Computed values

Task: estimate the PBEsol result for Y3PSbAs (Pmmn, No. 59) (superlattice with 2/2 periodicity) (remark: doubtful: the k-mesh, or the interpolation on it, may be too coarse).
Answer: density of states within about 0.4 eV of the Fermi energy 0.144 states/eV per atom

Task: estimate the LDA result for ordered Sc3Si0.5Ge0.5S2 (Pmmn, No. 59) (superlattice with 2/2 periodicity) (remark: doubtful: it includes the strain energy of another functional's geometry).
Answer: ΔEf -1.76 eV per atom

Q: What does PBEsol give for La2Co2NiPt (Pmna) (2 + 2 superlattice)?
A: The magnetic moment per atom is 0.13 μB/atom.

Q: What does PBEsol give for Ni2Sn2Al (P-3m1, No. 164)?
A: The volume per atom is 16.5 Å^3/atom.